DFT results

near-interface Ga_Hf in an a-HfO2/a-InGa3Zn2O8 stack, 6-coordinated site (all O) in amorphous HfO2, 0.5 Å away from interface 1 by TASK (remark: one site in one model; shallow levels aren't counted) => stable defect charge at EF − EV = 0, with EV that of a-InGa3Zn2O8 0.00 e, stable charge state with the Fermi level at the conduction band minimum of a-InGa3Zn2O8 -1 e
an extra N atom in amorphous Ru72B28, in one cell, at the highest saddle of the easiest endless path, with nearby atoms B 1.57, Ru 2.01, Ru 2.01, Ru 2.02, Ru 2.04, Ru 2.49 Å away, without zero-point energy by PBEsol on rescaled r²SCAN geometries (remark: not checked against measurements; a most stable site has a host atom moved to another place, and a lower one may have been missed; an unconverged hop may be higher; for H in metallic glasses such barriers are mostly above the measured ones; a learned potential made the glass) => activation energy for diffusion Qd 1.55 eV
4H-carborundum, (V_Si + S_C) complex, 4H polytype, charge -1, spin 1/2, on the hexagonal site of C and the quasi-cubic site of Si, about C1 symmetry, nucleus: C with 4 Si at 1.87 to 1.91 Å, 2.91 Å from the atom with the most spin by DD-PBE0 on HSE06 geometries => isotropic ¹³C hyperfine coupling constant 16.4 MHz, axial component b of the carbon-13 hyperfine tensor (A∥ = a + 2b) 4.98 MHz, spin density integrated over the atom's Voronoi cell 0.045 electrons
O_i near the a-HfO2/a-In3GaZn2O8 interface, 5.1 Å deep in the a-HfO2 layer measured from interface 1, with bonds to 3 Hf and 1 O when charged +2, and to 3 Hf when charged -2 by TASK (remark: one site in one model; shallow levels aren't counted; includes a wider rearrangement of the stack; the defect moves or rebonds away from this site) => stable defect charge at EF − EV = 0, with EV that of a-In3GaZn2O8 0.00 e, stable charge state with the Fermi level at the conduction band minimum of a-In3GaZn2O8 -2 e
niobium trialuminide (NbAl3) in I4/mmm, #139, D0₂₂, shear (001)/[110], all other stress components relaxed by DFT (r2SCAN) (remark: past the first instability in r2SCAN) => stiffness of the softest long-wavelength acoustic mode at a shear strain of 21% 24.8 GPa
hydroxylated wurtzite ZnO(10-10) with 3.0 terminal OH, 3.0 bridging OH and 3.0 H2O per nm², reaction O-H* + Si2Cl6 → O-Si(SiCl3)Cl2* + HCl (first ligand exchange; SiCl3 = trichlorosilyl), surface cell area 1.34 nm² by ωB97M-V//r²SCAN+rVV10 (remark: r2SCAN+rVV10 missed its lab check on barriers; a barrierless path may exist; a lower path may exist; a more strongly bound state lies off this path) => activation energy from the adsorbed state 0.35 eV
subsurface interstitial O under the Mo/Si-terminated tetragonal MoSi2(110) surface, the most weakly bound atom of an adsorbed layer of 5.6 O atoms/nm² (3 per cell), with the others left on the surface, most stable site 2.15 to 4.3 Å deep by r²SCAN+rVV10 on rescaled rev-vdW-DF2 geometries (remark: the same calculation in rev-vdW-DF2 missed its lab check on pure metals) => ΔE relative to on-surface O 4.06 eV
Ru(CO)4(ads) on NH-precovered Ru(0001) with a NH areal density of 7.9 × 10^14 cm⁻², 1.02 nm² surface supercell by optB88-vdW//rev-vdW-DF2 (remark: the same calculation in rev-vdW-DF2 missed its lab check on clean surfaces; a ligand is bound by another atom than usual; the layer rearranges into a higher form than its reference, and a lower one may exist; an adsorbed state may be short-lived; it may split as it lands) => ΔΔE_ads vs. clean surface (positive = weaker binding) 0.72 eV
zinc-blende SiGe, (Sb_Si + B_Si) complex, an ordered alloy, charge 0, Cs symmetry, atom: the defect's B, with 4 Ge as neighbours by DFT (r2SCAN) => largest eigenvalue of the on-site force-constant matrix (all other atoms held fixed) 11.9 eV/Å², middle eigenvalue of the on-site force-constant matrix with all other atoms held fixed 11.3 eV/Å², minimum principal value of the onsite force-constant tensor Φii (all other atoms clamped) 11.1 eV/Å²
cubic yttrium sesquioxide in Ia-3, #206, Si_Y, 6-coordinate Y site, mean Y–O bond length 2.28 Å, spin-only moments 0 μB (charge -1) and 1 μB (charge -2), charge -2 in a higher-lying local minimum by DD-r²SCAN (remark: it has rearranged away from the named sites; such values missed their lab check) => vertical photoionisation energy for electron release from charge state -2 1.82 eV
aqueous-phase hydrolysis of the Si–C linkage in Si(OSiH3)2(OH)-CH3, a cluster mimicking a low-dielectric-constant organosilicate, with the assistance of NH3, 3 additional explicit H₂O, etchant at 1 mol L⁻¹, associative reaction path by B3LYP-D4/C-PCM (remark: this method missed its lab check) => ΔG at 25 °C from the lower to the upper of the two points defining the ωB97M-V barrier 181.0 kJ/mol
aqueous deprotonation with ligand loss [Cr(C4H4O6)(H2O)4]⁺ → [Cr(C4H3O6)(H2O)3] + H2O + H⁺, ligand, in any protonation state: L-tartrate by PBE0-D3(BJ)/SMD//B3LYP-D4 with 12 explicit outer waters (remark: the same calculation in ωB97M-V/SMD missed its lab check; the method's mean absolute error on like measurements is 2.2 log units) => acid ionization constant (pK_a) at 25 °C 1.3
monoclinic zirconium(IV) oxide in P21/c, #14, C_O, 4-coordinate O site, mean O–Zr bond length 2.21 Å, spin-only moments 1 μB (charge +1) and 0 μB (charge 0), charge +1 in a higher-lying local minimum by HISS (remark: one charge is never the lowest (negative U); this method missed its lab check) => (1+/0) level relative to the valence band maximum 3.55 eV, (1+/0) level's depth below the conduction band minimum 2.59 eV
post-reactive complex in the gas-phase reaction of IrF6 with CH3CH2OH to give Ir(CH3CH2O)F5 and HF, quartet PES by r²SCAN-D4//ωB97X-D3(BJ) (remark: not checked against measurements; strong spin-orbit coupling is left out) => ΔH(298 K) relative to separated reactants -88.6 kJ/mol
Be on Ta's site in amorphous Ta40W35Si25, mean over sites by PBEsol on r²SCAN geometries (remark: not checked against measurements; a learned potential made the glass; only 2 sites gave a value) => E_sub (vs. bulk Be and bulk Ta) 1.04 eV
Ge(100)-(2×1), with one Cl on each dimer atom, N atom (in C8H24HfN4; bonded to 2 C and Hf; one of 3 alike) of reacted Hf(NMe2)4 (turned into C8H24ClHfN4 (with Cl from the slab, on Ge)), coverage 0.78 per nm² by PBEsol ΔSCF on r²SCAN+rVV10 geometries (remark: not checked against measurements; other products may be lower) => N 1s binding energy minus that of N bonded to 2 C and one Hf in Hf(NMe2)4 gas -0.20 eV
Al segregated to the coincidence interface between Ru(0001) and N-terminated wurtzite AlN(000-1), 1 solute per 0.76 nm², 4:3 surface unit cell match, twist angle 30°, AlN strain 0.5% and 0.5% by DFT (r2SCAN) (remark: not checked against measurements; an idealized interface, with no sites tried inside the AlN) => min E_seg vs. substitutional solute in bulk Ru (E_seg < 0: segregation favored) -0.61 eV
Mg in P63/mmc, cleavage on the (01-12) plane, with a stepped cut in a cell of 3.17 × 15.06 Å by RPBE on rescaled r²SCAN geometries (remark: not checked against measurements) => ideal work of separation to form two relaxed surfaces in the most favorable configuration found with r2SCAN 1.285 J/m^2
interstitial H near the interface of Al2O3 on In-terminated InP(001), 1.5 Å into the InP from interface 2, the lower cation-terminated (001) face of InP against Al2O3, bonded to 1 P at charge +1, bonded to 2 In at charge -1 by hybrid DFT (HSE06) (remark: one site in one model; shallow levels aren't counted) => stable charge state across the InP band gap 1 e
quartz (silicon(IV) oxide) in P3221, #154, (Mg_Si + F_O) complex, M_tot = 1 μ_B at q = 0, M_tot = 0 μ_B at q = -1 by HISS (remark: this method missed its lab check) => (0/1-) level relative to the valence band maximum 2.56 eV, (0/1-) level's depth below the conduction band minimum 6.41 eV
gas-phase ion-pair formation e⁻ + CoCp(CO)(py) → CoCp(CO)⁻ + pyridine⁺ + e⁻, py: pyridine by B2GP-PLYP-D3(BJ)//ωB97X-D3(BJ) (remark: not checked against measurements; a ground state's spin is unsure; spin-contaminated) => thermodynamic energy threshold E_thr at 0 K 8.73 eV
XeF2 adsorbed on the hydroxylated monoclinic HfO2 (001) surface (7.6 bridging OH/nm²), coverage 0.95 per nm², reacted: split into Xe (unbound) and 2 × F (on Hf), 2 Xe-F bonds opened by HSE06-D3//r²SCAN+rVV10 (remark: not checked against measurements; other products may be lower) => ΔE_ads, reactive, from the gas phase (exothermic < 0) -1.78 eV
rutile TiO2 with 1 Ga for Ti and 1 Cl for O in 16 formula units, lowest arrangement found, stress-free, space group Cm, the ideal rutile cell's axes a ≤ b, single domain at 0 K and fixed strain by DFT (LDA) (remark: the same calculation in r2SCAN+rVV10 missed its lab check; the rutile cell can't hold a distortion that may lower it; the cell is polar, so this may be a frozen ferroelectric's response; undoped rutile TiO2 comes out much too soft) => dielectric constant along c between fields of ±1 MV/cm 262, field-induced polarisation along c at 1 MV/cm, stiffer sense 21.09 μC cm⁻², stored energy density at 1 MV/cm along c (stiffer field polarity) 9.07 J/cm³, change in c-axis polarization on applying 1 MV/cm along c with the softer polarity 25.14 μC cm⁻², stored energy density W at E = 1 MV/cm (E ∥ c, softer sense) 9.93 J/cm³
monoclinic (P21/c) ZrO2 with Ti on 12.5% of the cation sites, clamped to the polar phase's (111) plane at -2% biaxial strain, in its own lowest orientation, one quasi-random Zr28Ti4O64 cell by HSE06 on r²SCAN+rVV10 geometries (remark: not checked against measurements; the monoclinic phase is strongly distorted) => highest occupied level relative to that of the polar Pca2_1 film, aligned at the anions -0.17 eV, CBM relative to the polar Pca21 film's CBM, anion-aligned 0.04 eV
rhombohedral perovskite lanthanum aluminium oxide, Li_Al by r²SCAN with HSE06 band edges + a polaron self-interaction correction (remark: a charge may not be stable; such peaks were too low in GaN) => photoluminescence peak energy for radiative recombination of a conduction-band electron with the defect in charge state -1 3.28 eV
homogeneous gas reaction in which TiH3F and AlH3 swap ligands to yield TiH4 and AlH2F by ωB97X-D3(BJ) => first reactant's reacting Ti–F bond length 1.74 angstrom, first-reactant Mayer bond order for the Ti–F bond that undergoes reaction 1.00, first reactant's Hirshfeld charge on titanium 0.62 e, length of the reacting Al–H bond in the second reactant 1.59 angstrom, Mayer bond order (MBO) of the reactive Al–H bond in the second reactant 0.95, Hirshfeld charge of the aluminum atom in the second reactant 0.49 e
SiHCl3* → SiCl3* + H* on Ta-precovered, Si-terminated TaSi2(10-12) (17.7 Ta/nm²), 1.53 nm² surface supercell by RPBE//rev-vdW-DF2 (remark: the layer has a lower arrangement that the search missed; the surface itself rearranges; the path may rise further; only an estimate, as no saddle converged) => transition-state level on the energy profile, with the gas-phase reactant as zero 0.44 eV
common salt (NaCl) in Fm-3m, #225, tensile axis ∥ [111], all other σij = 0 by DFT (r2SCAN) (remark: past the first instability in r2SCAN) => transverse strain along [1-10] at 22.5% tensile strain -3.4 %, transverse strain along [1-10] at 25% tensile strain -3.5 %, transverse strain along [1-10] at 27.5% tensile strain -3.4 %, transverse strain along [1-10] at 30% tensile strain -3.3 %, transverse strain along [1-10] at 32.5% tensile strain -3.1 %, transverse strain along [1-10] at 35% tensile strain -2.9 %
osmium (Os) in P63/mmc, #194, shear plane (0001), shear direction [2-1-10], remaining stresses zero by DFT (r2SCAN) => stiffness of the softest long-wavelength acoustic mode at a shear strain of 7% 206.6 GPa
amorphous mixed oxide of indium, gallium and zinc in the atomic proportions 1:2:1, O atom (bonded to 2 In and 1 Zn; 3.58 Å from the defect) at an O vacancy (charge +2; the missing O was bonded to 1 In, 1 Ga and 1 Zn; nearest metals Ga at 1.9 Å, Zn at 2.1 Å, In at 3.0 Å, In at 3.1 Å and In at 3.4 Å) by DFT (r2SCAN) (remark: such values missed their lab check; a learned potential made the glass; the structure isn't a minimum in HSE06; includes a lasting rearrangement of the glass) => oxygen-17 quadrupolar coupling C_Q 5.73 MHz, asymmetry parameter η of the electric field gradient tensor 0.30
copper dialuminide (CuAl2) in I4/mcm, #140, Sb_Cu by RPBE on r²SCAN geometries (remark: not checked against measurements) => heat of solution of antimony (references: bulk Sb and bulk Cu) 2.09 eV
uncoated GaN(10-10) substrate, ordered monolayer of the amine C12H27N (R-NH2 → RNH2*, R = dodecyl), surface density 3.04 molecules per nm², 1 in each cell by rev-vdW-DF2 (remark: this kind of calculation missed its lab check; such changes were mostly too negative; protons moved, so the layer isn't quite the equation's product) => surface-dipole contribution to the work function change on coating (vacuum-level step, no band bending) -0.75 eV